Calculated properties

compound, case, functional, remark, result
a free-standing (001) film of 6 cation layers cut from tetragonal (P42/nmc) ZrO2, "indexed on a 3.6 × 3.6 × 5.2 Å cell, with 2 × (O replaced by 2 F) on each face per 26 Å² cell", one-shot HSE06 on r²SCAN+rVV10 orbitals and geometries, not checked against measurements; it may have no barrier to the lower form; only metastable; the k-mesh can miss a band edge, ionisation energy (face with the higher vacuum level) 9.18 eV; ionisation energy (face with the lower vacuum level) 9.16 eV; electron affinity (face with the higher vacuum level) 3.41 eV; electron affinity (face with the lower vacuum level) 3.38 eV; theoretical band gap (counting any surface states) 5.8 eV
unsupported 2-cation-layer Hf0.5Zr0.5O2 (100) slab cleaved from the centrosymmetric orthorhombic Pbcn phase, "indexed on a 4.9 × 5.7 × 5.2 Å cell, Hf and Zr in alternate planes, bare", r²SCAN+rVV10, "not checked against measurements; the film left that phase as it relaxed, and what it became depends on the search; the k-mesh can miss a band edge", ionisation energy (mean of both faces) 6.65 eV; electron affinity (mean of both faces) 1.97 eV; theoretical band gap (counting any surface states) 4.7 eV
isolated AlN(0001) slab of 2 cation planes built from the P6_3mc wurtzite phase, "bare, faces named by its polarization as cut", HSE06 on r²SCAN+rVV10 geometries, "not checked against measurements; the film left that phase as it relaxed, and what it became depends on the search; the k-mesh can miss a band edge", ionisation energy (polarization's positive face) 6.48 eV; ionisation energy (polarization's negative face) 6.48 eV; electron affinity (polarization's positive face) 1.38 eV; electron affinity (polarization's negative face) 1.38 eV; theoretical band gap (counting any surface states) 5.1 eV
unsupported 6-cation-layer (100) slab cleaved from ferroelectric o-HfO2 (Pca21), "polar axis c, with 2 NH3 taken up on each face per 25 Å² cell", r²SCAN+rVV10, not checked against measurements; it may have no barrier to the lower form; sensitive to the arrangement of H; only metastable; the k-mesh can miss a band edge, ionisation energy (mean of both faces) 4.24 eV; electron affinity (mean of both faces) 0.61 eV; theoretical band gap (counting any surface states) 3.6 eV
6-cation-layer free-standing (100) slab of C2/m θ-Al2O3, "indexed on a 11.8 × 2.9 × 5.6 Å cell, at -2% biaxial strain, bare", one-shot HSE06 on r²SCAN+rVV10 orbitals and geometries, this method missed its lab check; the k-mesh can miss a band edge, "ionisation energy (from the bulk band edge, mean of both faces) 7.98 eV"
a free-standing (001) film of 3 cation layers cut from α-PbO2-type (Pbcn) TiO2, "indexed on a 4.5 × 5.5 × 4.9 Å cell, bare", one-shot HSE06 on r²SCAN+rVV10 orbitals and geometries, not checked against measurements; the k-mesh can miss a band edge, ionisation energy (mean of both faces) 7.67 eV
"β-Ga2O3 film (C2/m phase, (100) orientation, free-standing, 6 cation layers)", "indexed on a 12.2 × 3.0 × 5.8 Å cell, 2×1 cell, with 2 HCl taken up on each face per 35 Å² cell", one-shot HSE06 on r²SCAN+rVV10 orbitals and geometries, not checked against measurements; sensitive to the arrangement of H; the k-mesh can miss a band edge, ionisation energy (mean of both faces) 8.38 eV; electron affinity (mean of both faces) 4.38 eV; theoretical band gap (counting any surface states) 4.0 eV